Task: estimate the scalar-relativistic r²SCAN result for a single gas-phase pair of neutral Ti and Pb atoms (lowest-lying electronic state obtained).
Answer: energy of the next electron configuration found above the lowest (1.1 Å apart) 0.26 eV, energy of the next electron configuration found above the lowest (1.2 Å apart) 0.40 eV, energy of the next electron configuration found above the lowest (1.3 Å apart) 0.16 eV, energy of the next electron configuration found above the lowest (1.4 Å apart) 0.01 eV, energy of the next electron configuration found above the lowest (1.5 Å apart) 0.69 eV and energy of the next electron configuration found above the lowest (1.6 Å apart) 0.40 eV

Q: What does r²SCAN+rVV10 give for an unsupported 5-cation-layer ZrO2 (101) slab cleaved from the tetragonal P42/nmc phase (indexing cell: 3.6 × 3.6 × 5.2 Å, in-plane lattice: relaxed, reference area: as cut, surfaces: bare) (remark: not checked against measurements; the k-mesh can miss a band edge)?
A: The electron affinity (from the bulk band edge, mean of both faces) is 3.14 eV.

Q: What does HISS give for P incorporated on the Al sublattice in alpha-alumina (total magnetization (μB): 0 for q = 0, 1 for q = -1) (remark: from an extrapolated curve; such barriers missed their lab check, and real ones can be far lower)?
A: The classical capture barrier from the configuration-coordinate curves (electron capture at charge 0) is 0.18 eV and the Marcus capture barrier (electron capture at charge 0) is 0.05 eV.

Q: What does RPBE on rescaled rev-vdW-DF2 geometries give for stepped Rh(211) with one Rh atom at a depth of 4.5 Å replaced by Cl (remark: the same calculation in rev-vdW-DF2 missed its lab check on pure metals)?
A: The substitution energy (Cl taken from gaseous HCl minus ½ H2, Rh returned to solid Rh) is 3.97 eV.

Q: What does r²SCAN on r²SCAN+rVV10 geometries give for a freestanding HfO2 membrane with (101) faces and 12 cation layers, derived from the polar oIII polymorph (Pca2_1) (c as polar axis, positive polar surface functionalized with OH⁻ and negative one with H⁺, areal density 1 per 36 Å² each) (remark: not checked against measurements)?
A: The surface energy (mean of both faces, relative to the crystal and free H2O at 0 K) is 1.3 J/m2, the energy relative to the bulk monoclinic (P21/c) phase and free H2O at 0 K is 314.7 meV per cation, the energy of the crystal that it was cut from relative to the bulk monoclinic (P21/c) phase is 61.7 meV per cation and the energy change from the bare film (per pair of charges put on the faces, taking up H2O, negative if favorable) is -4.071 eV.

Task: estimate the r²SCAN + a Boltzmann size-effect model result for PdCd (space group P4/mmm) (J ∥ [001] on (110), single crystal, Fuchs-Sondheimer-type diffuse surfaces with p = 0) (remark: not checked against measurements; its bulk resistivity comes from a calculation that missed its lab check).
Answer: square-wire resistivity at 295 K (5 nm wide) 19.6 μΩ cm, square-wire resistivity at 295 K (10 nm wide) 10.9 μΩ cm and square-wire resistivity at 295 K (20 nm wide) 6.46 μΩ cm

Q: What does harmonic transition-state theory on RPBE//rev-vdW-DF2 give for CO* → C* + O* on CO-precovered Ru(0001) (5.9 CO/nm²) (cell cross-section 1.02 nm^2)?
A: The log10 of the forward rate constant in s⁻¹ (200 °C) is -13.1, the log10 of the forward rate constant in s⁻¹ (300 °C) is -8.7, the log10 of the forward rate constant in s⁻¹ (400 °C) is -5.6 and the log10 of the backward rate constant in s⁻¹ (300 °C, per site at unit coverages) is -4.4.

Task: estimate the r²SCAN + Landauer transport result for the fcc Rh(111) / Al-terminated θ-CuAl2(110) junction (listed bottom to top, 3:1 surface-cell match, strain ≤ 2.6%, close-packed rows parallel) (remark: this method missed its lab check on sharp joins of pure metals; an idealized interface; it has moments that may be an artifact).
Answer: specific resistance 1.65 fΩ m², mean electron reflection probability (incident from the lower Rh) 81.1 %, mean electron reflection probability (incident from the upper CuAl2) 53.7 % and Landauer conductance per area 0.4086 ×10¹⁵ S/m²

Task: estimate the DFT (r2SCAN) result for an O atom (bonded to 2 In and 1 Ga at 1.85 to 2.13 Å) in amorphous form of InGaZnO4 (melt-quench model no. 7, without defects) (remark: such values missed their lab check; a learned potential made the glass).
Answer: quadrupole coupling C_Q of ¹⁷O 5.21 MHz and field-gradient asymmetry η 0.30

Task: estimate the r²SCAN-D4//ωB97X-D3(BJ) result for gaseous NiMe (name: methylnickel) (remark: not checked against measurements; a ground state's spin is unsure).
Answer: adiabatic electron affinity 0.59 eV and anion vertical detachment energy 0.65 eV

Task: estimate the B2GP-PLYP-D3(BJ)//ωB97X-D3(BJ) result for the gas-phase dissociative ionization e⁻ + Nb(NtBu)H → Nb(NtBu)⁺ + H + 2 e⁻ (remark: not checked against measurements).
Answer: thermochemical threshold energy at 0 K 9.20 eV

Task: estimate the DFT (PBEsol) result for the band of the rock of CH3 bonded to Si (the highest in wavenumber of 4 such; one mode per cell) at the reacting site after the step O-H* + SiMe3Cl → O-SiMe2Cl* + CH4 on α-cristobalite SiO2(101) surface with 4.9 single silanol groups per nm² (supercell cross-section 1.6 nm²) (remark: not checked against measurements; the product may have lower forms).
Answer: infrared intensity (per cell, field normal to the surface) 4.4 km/mol

Q: What does DFT (r2SCAN) give for Mo migration by the vacancy mechanism in TiB2 (space group P6/mmm) (on Ti's site, paired with a vacancy of Ti) (remark: not checked against measurements; may not be converged with the cell's size)?
A: The solute-vacancy binding energy (positive if they attract) is 0.53 eV.

Q: What does CCSD(T)//ωB97X-D3(BJ) give for the electron-induced heterolysis SiH(SH) → SiH⁺ + SH⁻ in the gas phase (remark: not checked against measurements)?
A: The thermochemical threshold energy at 0 K is 9.44 eV.

Q: What does r²SCAN+rVV10 give for one Cu atom adsorbed on bare NiSi(010) (Pnma, b < a and b < c) (reactive adsorption included) (remark: this method missed its lab check; it reacts with the surface, and a lower structure may well be missing; the thin slab distorts; the surface is metastable, as it has a lower form)?
A: The binding energy against the free atom (positive if bound) is 4.25 eV.

Task: estimate the hybrid DFT (HSE06) result for Al on Dy's site in Dy2O3 (space group Ia-3) (on the 8a site with 6 O neighbours at a mean 2.28 Å) (remark: a charge may not be stable; a further charge may be stable).
Answer: highest stable charge 4 e

Task: estimate the DFT (LDA) result for perovskite CaTiO3 ((001) film at +2% biaxial strain, space group Pmn21, pseudocubic axes a ≤ b) (remark: not checked against measurements).
Answer: mean polar displacement of Ti along a 0.075 Å, mean polar displacement of Ti along b 0.075 Å and mean polar displacement of Ti along c 0.000 Å

In experiments on PdHg (P4/mmm), a = 3.026, c = 3.702 Å (AuCu type).
Task: estimate the DFT (r2SCAN) result for potarite (PdHg).
Answer: lattice constant a 3.049 Å and lattice constant c 3.764 Å

Task: estimate the ωB97X-D3(BJ) result for gaseous Hf(NEtMe)3 (name: tris(ethylmethylamido)hafnium).
Answer: shortest Hf-N distance (center to ligand) 2.033 Å, longest Hf-N distance (center to ligand) 2.051 Å, smallest N-Hf-N angle 109 degrees and largest N-Hf-N angle 116 degrees

Q: What does DFT (PBEsol) give for polar orthorhombic Hf0.5Zr0.5O2 (space group 29) with cation-site Be at 3.12% and compensating O vacancies on 1.56% of the O sublattice (fully relaxed, one Zr16Hf15BeO63 special quasirandom structure (SQS), single-domain, x_1 along the long axis and x_3 along P, with P referenced to fluorite) (remark: not checked against measurements)?
A: The elastic constant C11 is 352 GPa, the elastic constant C22 is 368 GPa, the elastic constant C33 is 359 GPa, the elastic constant C23 is 120 GPa, the elastic constant C13 is 107 GPa and the elastic constant C12 is 138 GPa.

Q: What does a collision-limit estimate on PBE0-D3(BJ) give for the gas-phase reaction AlMeCl2(NH2Me) → AlMeCl2 + MeNH2 (remark: not checked against measurements)?
A: The log10 of an upper bound on the high-pressure rate constant in s⁻¹ (200 °C) is 1.6, the log10 of an upper bound on the high-pressure rate constant in s⁻¹ (300 °C) is 4.5 and the log10 of an upper bound on the high-pressure rate constant in s⁻¹ (400 °C) is 6.5.

Q: What does HSE06 on r²SCAN geometries give for the recoil ejection of F from the surface of Si(100)-(2×1):Cl surface (one Cl per dimer atom) after substitution of F for Cl at 5.1 sites/nm² (PKA: F with 1 F–Si bond to the surface, depth from topmost atom: 0.42 Å, direction: outward normal, cell: 1.18 nm², temperature: 0 K) (remark: the same calculation in r2SCAN missed its lab check on differences between elements' cohesive energies)?
A: The frozen-atom removal energy (to take neutral F far away with every atom frozen) is 5.61 eV.

Task: estimate the DFT (r2SCAN) result for Ta-site Au in amorphous Ta2N (averaged over the different sites) (remark: not checked against measurements; a learned potential made the glass; only 2 sites gave a value; sites were chosen for an easy hop of the host's atom).
Answer: barrier to hop into a neighbouring Ta vacancy 0.25 eV

Task: estimate the harmonic transition-state theory on optB88-vdW//rev-vdW-DF2 result for the decomposition of surface-bound NBN to surface-bound BN and nitrogen adatom on Ir(211) (remark: the same calculation in rev-vdW-DF2 missed its lab check on barriers; the barrier may be too low, as DFT didn't follow the whole path).
Answer: log10 of the forward rate constant in s⁻¹ (200 °C) 6.7, log10 of the forward rate constant in s⁻¹ (300 °C) 7.8, log10 of the forward rate constant in s⁻¹ (400 °C) 8.6 and log10 of the backward rate constant in s⁻¹ (300 °C, per site at unit coverages) -1.4